Calculated properties

the reaction CHCHC* → CCHC* + H* on Ru(0001); harmonic transition-state theory on rev-vdW-DF2 (remark: this method missed its lab check on barriers); log10 of the forward rate constant in s⁻¹ at 200 °C 7.6; log10 of the forward rate constant in s⁻¹ at 300 °C 8.6; log10 of the forward rate constant in s⁻¹ at 400 °C 9.3; 300 °C reverse rate constant per site at unit coverages, log10(k/s⁻¹) 8.4
amorphous mixed oxide of indium, gallium and zinc in the atomic proportions 4:2:3, H atom (neighbours In at 1.78 Å (which has 4 O), Zn at 1.82 Å (4 O); nearest O at 2.38 and 2.56 Å) at interstitial H (charge -1; as H on metal; nearest metals In at 1.8 Å, Zn at 1.8 Å, Ga at 2.8 Å, In at 2.9 Å and Zn at 3.0 Å); HSE06 on r2SCAN geometries (remark: such values missed their lab check, which had only other elements; a learned potential made the glass; usually not the lowest form at this charge); ²H quadrupole coupling C_Q (eQV_zz/h) 0.063 MHz; electric-field-gradient (EFG) asymmetry η 0.20
zinc-blende GeSi (F-43m), Pd on Si's site, ordered model, neutral; r2SCAN (remark: rough, as its electronic state depends on the k-points); minimum palladium–germanium separation r_min 2.40 Å; d(Pd–Ge) for the 2nd closest Ge atom 2.40 Å; interatomic distance r(Pd–Ge) to the 3rd closest Ge atom 2.41 Å; d(Pd–Ge) for the 4th nearest Ge atom 2.43 Å
surface-hydroxylated m-ZrO₂(-111) (4.5 OH_br/nm²), C atom (in C5HF6O2; bonded to O and 2 C; one of 2 alike) of reacted hexafluoroacetylacetone (enol) (split into C5HF6O2 (on Zr) and H (on O)), adsorbed at a surface density of 0.75 × 10¹⁴ per cm²; r2SCAN ΔSCF on r2SCAN+rVV10 geometries (remark: not checked against measurements; other products may be lower; less sure, as electrons probably drifted into a level that the hole pulls down); C 1s BE shift from the C site in an isolated Hhfac molecule coordinated to O and 2 C (adjacent non-hydrogen atoms at 1.23, 1.43 and 1.54 Å) -1.75 eV; final-state (screening) part of the C 1s shift (relative to C bonded to O and 2 C in gaseous Hhfac, 1.23, 1.43 and 1.54 Å from its heavy neighbours) -1.57 eV